Calculated properties

Within r2SCAN+SOC, Co4ZrTaSi4 in No. 65 (under biaxial strain of -0.8% in the (001) plane) is found to have a computed band gap of 0.00 eV.

Within LDA, AgZnF3 in Pm-3m (on the lattice of KZnF3) is found to have a computed band gap of 1.45 eV.

Within HSE03, Sr3STe2 in No. 12 is found to have a computed band gap of 2.26 eV.

Within DD-r2SCANH, K3RbGe2As4 in No. 8 (uniaxial strain ∥ [100]: -1%) is found to have a computed band gap of 1.99 eV.

Within WC, YMoN3 in No. 40 (under biaxial strain of +0.75% in the (010) plane) is found to have a computed band gap of 0.92 eV.

Within MS2, Al2ZrO5 in Cmcm (+1% biaxial strain in the (001) plane, other dimensions held) is found to have a computed band gap of 5.15 eV.

Cd4Zn2Al in No. 139 was studied in HISS+SOC, where its computed band gap equals 0.00 eV.

Sn2Se5 in No. 12 was studied in BEEF-vdW, where its computed band gap equals 0.75 eV.

In7NP3As3 in No. 160 was studied in HSE06, where its computed band gap equals 0.00 eV.

GaAl4N5 in No. 82 was studied in HSE06, where its computed band gap equals 4.62 eV.

Within LDA, lanthanum dititanate in No. 12 is found to have a computed band gap of 4.08 eV. Experiment gives La2Ti2O7 (P21) an optical gap of 4.0 eV.

Al6P2AsSb3 in No. 156 (under biaxial strain of -1.5% in the (11-20) plane) was studied in optB88-vdW (remark: doubtful: the gap is so narrow that the bands may be crossed or inverted), where its computed band gap equals 0.13 eV.

aluminum orthoniobate in No. 216 was studied in GW (G₀W₀@HSE06), where its computed band gap equals 7.87 eV.

Within TPSS, ZnBiS2I in No. 12 is found to have a computed band gap of 1.87 eV.

Within HSE06, Nb2W2C3 in No. 44 is found to have a computed band gap of 0.00 eV.

Sr2OPo in No. 129 was studied in r2SCAN+D3(BJ), where its computed band gap equals 2.26 eV.